a-InGaZnO4 (low density, 5.24 g/cc), O atom (neighbours Ga at 1.85 Å (which has 4 O), Zn at 1.93 Å (4 O), In at 2.17 Å (6 O); 3.27 Å from the defect) at an O vacancy (charge 0; the missing O was bonded to 1 Ga and 2 Zn; nearest metals Ga at 1.6 Å, Zn at 1.7 Å, Zn at 2.1 Å, Zn at 2.9 Å and Ga at 3.0 Å) | LAK on r2SCAN geometries (remark: such values missed their lab check; a learned potential made the glass; includes a lasting rearrangement of the glass) | ¹⁷O quadrupolar coupling constant C_Q 3.87 MHz | asymmetry ηQ of the quadrupole coupling tensor 0.40